First-principles data

Task: estimate the binary-encounter-Bethe (BEB) theory on G0W0 levels//ωB97X-D3(BJ) result for gaseous TaF5(OH2) (name: aquapentafluorotantalum) (remark: not checked against measurements).
Answer: total electron ionization cross section at 15 eV 0.0371 Å², total electron ionization cross section at 20 eV 1.78 Å², total electron ionization cross section at 30 eV 5.43 Å², total electron ionization cross section at 50 eV 9.38 Å², total electron ionization cross section at 70 eV 11.1 Å² and total electron ionization cross section at 100 eV 12.0 Å²